{"compound": "amorphous InGaZnO4", "system": "O atom (neighbours Ga at 1.94 Å (which has 3 O), Zn at 1.94 Å (5 O), In at 2.18 Å (6 O), In at 2.20 Å (6 O); 3.75 Å from the defect) at an O vacancy holding one H (charge -1; as H on metal; the missing O was bonded to 1 In, 2 Ga and 1 Zn; nearest metals Ga at 2.0 Å, Zn at 2.0 Å, Ga at 2.2 Å, In at 2.4 Å and Zn at 3.3 Å)", "method": "LAK ΔSCF on r2SCAN geometries", "remark": "not checked against measurements; a learned potential made the glass; it may ionize in a larger cell; metals trap two of the electrons, and in HSE06 such forms are almost never as stable as charge +1; without the cell's charged background, about 0.2 eV higher per unit of positive charge", "O 1s BE shift vs. mean O BE of the defect-free film [eV]": -0.41}
{"compound": "sinoite (Si2N2O)", "system": "O-on-N antisite (O_{N}), charge -1, atom: O with 2 Si at 1.59 to 1.70 Å, part of the defect", "method": "PBEsol ΔSCF on r2SCAN geometries", "remark": "such values missed their lab check", "O 1s binding energy shift with respect to the pristine bulk [eV]": -1.77}